compound & system & method & remark & net Ir GPC at 100 °C [atoms/nm²] & net Ir GPC at 200 °C [atoms/nm²] & net Ir GPC at 300 °C [atoms/nm²] & net Ir GPC at 400 °C [atoms/nm²] \\
\hline
thermal atomic layer deposition of iridium on the Ir(100) surface from IrCp(C2H4)2 followed by H2O & doses: 10 Pa for 2 s then 100 Pa for 10 s, with 5 s purges & a mean-field microkinetic model on RPBE//rev-vdW-DF2 (worse than guessing on published processes) & this model missed its lab check; the model has no sink for the precursor's carbon, so any that stays limits growth; no growth of Ir; that may be false, as this functional puts deposition too far uphill & 0.00 & 0.00 & 0.00 & 0.010 \\